First-principles data

Task: estimate the DFT (PBEsol) result for SrZrO$_3$ (strontium zirconate) in #99.
Answer: density 5.315 g cm⁻³, average nearest-neighbor distance 2.158 Å, cell parameter a 4.112 Å, lattice constant c 4.192 Å and mean Zr-site bond distance (CN = 6) 2.077 Å
In the lab, SrZrO3 (Pnma) shows a density of 5.45 g/cm³.

Q: What does r2SCAN meta-GGA give for Pb$_3$Si$_5$ in #25 (+0.5% uniaxial deformation along [100])?
A: The volume per atom is 27 Å^3/atom.